## gaseous YH2(NH2), name: amidodihydridoyttrium
binary-encounter-Bethe (BEB) theory on G0W0 levels//ωB97X-D3(BJ) results
remark: not checked against measurements
total electron impact ionisation cross-section at 10 eV: 0.269 Å²
total electron impact ionisation cross-section at 12 eV: 1.43 Å²
total electron impact ionisation cross-section at 15 eV: 3.09 Å²
total electron impact ionisation cross-section at 20 eV: 5.26 Å²
total electron impact ionisation cross-section at 30 eV: 7.57 Å²
total electron impact ionisation cross-section at 50 eV: 9.13 Å²

## gaseous ZnH(hmds), name: (bis(trimethylsilyl)amido)hydridozinc
binary-encounter-Bethe (BEB) theory on G0W0 levels//ωB97X-D3(BJ) results
remark: not checked against measurements
total electron impact ionisation cross-section at 10 eV: 0.163 Å²
total electron impact ionisation cross-section at 12 eV: 1.14 Å²
total electron impact ionisation cross-section at 15 eV: 4.41 Å²
total electron impact ionisation cross-section at 20 eV: 11.8 Å²
total electron impact ionisation cross-section at 30 eV: 21.9 Å²
total electron impact ionisation cross-section at 50 eV: 29.7 Å²

## gaseous TiCl2(NMe2)2, name: dichlorobis(dimethylamido)titanium
binary-encounter-Bethe (BEB) theory on G0W0 levels//ωB97X-D3(BJ) results
remark: not checked against measurements
total electron impact ionisation cross-section at 10 eV: 0.218 Å²
total electron impact ionisation cross-section at 12 eV: 1.12 Å²
total electron impact ionisation cross-section at 15 eV: 4.29 Å²
total electron impact ionisation cross-section at 20 eV: 10.5 Å²
total electron impact ionisation cross-section at 30 eV: 19.3 Å²
total electron impact ionisation cross-section at 50 eV: 26.3 Å²

## gaseous AsH2I, name: iodoarsine
binary-encounter-Bethe (BEB) theory on G0W0 levels//ωB97X-D3(BJ) results
remark: not checked against measurements
total electron impact ionisation cross-section at 10 eV: 0.170 Å²
total electron impact ionisation cross-section at 12 eV: 1.23 Å²
total electron impact ionisation cross-section at 15 eV: 3.26 Å²
total electron impact ionisation cross-section at 20 eV: 6.01 Å²
total electron impact ionisation cross-section at 30 eV: 9.18 Å²
total electron impact ionisation cross-section at 50 eV: 10.8 Å²